Computed values

| Crystal | Symmetry | System | Method | Remark | Result |
|---|---|---|---|---|---|
| Co₂NiAl₄ | R3m, #160 | - | HSE06 | - | density of states within about 0.2 eV of the Fermi level 0.270 states/eV per atom; spin polarisation near the Fermi level -7.94 %; largest spin moment on one atom 1.714 μB |
| Co2PdNi | I-4m2 | (100) surface, 7.3 Å film | HSE06 | doubtful: the cells may be in different spin or electronic states, so their differences needn't come from the stated change | density of states within about 0.2 eV of the Fermi level 0.228 states/eV per atom; spin polarisation near the Fermi level -26.20 %; largest spin moment on one atom 2.416 μB |
| Ru₂PtGa₃ | - | (010)-oriented film, slab thickness ca. 13 Å, Miller indices {110} in the underlying cubic lattice, Ir substitution at the outermost Ru positions | HSE06 | - | density of states within about 0.2 eV of the Fermi level 0.173 states/eV per atom |
| Cu2Sn3 | - | (0001) film, about 13 Å thick, with In for the outermost Sn | MVS | doubtful | density of states within about 0.2 eV of the Fermi level 0.379 states/eV per atom |